First-principles data

KBaAlH6 (F-43m, No. 216) by r2SCAN → density 2.83 g/cc, energy of cohesion 2.74 eV per atom
Ti2Fe4Al3 (R-3m, No. 166), without spin polarization by r2SCAN → heat of formation -0.07 eV per atom
CaGeN (P4/nmm) by r2SCAN → shear modulus 57 GPa, Young's modulus (Y) 140 GPa
FeZrTaO6 (P42nm, No. 102) by spin-polarised G0W0 from r²SCAN → energy separation from the CBM up to the lowest empty d state in one-shot GW on r2SCAN 0.00 eV